{"formula": "bare w-ZnO(10-10)", "case": "surface Zn atom (bonded to 2 O, and to 2 F of the adsorbate; level with the adsorbate-free surface's top heavy atom) beside the adsorbed product of the step WF5* → WF4* + F* (earlier: WF6 dissociates at its bond to F), coverage 0.75 × 10¹⁴ cm⁻²", "xc": "HSE06 ΔSCF on r2SCAN+rVV10 geometries", "remark": "its lab check passed, but had no case like this; the product may have lower forms", "core-level Zn 2p3/2 binding-energy shift (relative to the substrate's own line) [eV]": 0.94}